Computed values

[AM05] KHBr2 (R-3m, No. 166): Θ_D (elastic) = 86.61 K
[HSE06] Zr2InTe4 (P2/m, No. 10): Θ_D (elastic) = 179.4 K
[PBEsol] Ti2CoPd (P4/mmm, No. 123): Θ_D (elastic) = 339.4 K
[PBEsol] ordered LaAl0.25Ga0.75O3 (P-1, No. 2): Θ_D (elastic) = 518.8 K
[r2SCAN] HgSbAs (P3m1, No. 156): Θ_D (elastic) = 124.5 K
[r2SCAN] SrLu2HfO6 (R-3, No. 148), on the lattice of SrLa2HfO6: Θ_D (elastic) = 365.5 K
[SG4] MoCu2 (I4/mmm, No. 139): Θ_D (elastic) = 388.2 K
[PBEsol] Cs2YScO4 (P-3m1, No. 164): Θ_D (elastic) = 373.9 K
[PBEsol] EuI2 (Pnma, No. 62): Θ_D (elastic) = 126.9 K
[HSE06] Cd3Be2STe4 (Cm, No. 8): Θ_D (elastic) = 225.7 K
[rev-vdW-DF2] Pb2HgS2Cl2 (C2/m): Θ_D (elastic) = 136.5 K, hole conductivity effective mass (directional harmonic mean) = 1.622 mₑ
[PBEsol] Li2US3 (C2/m): Θ_D (elastic) = 281.5 K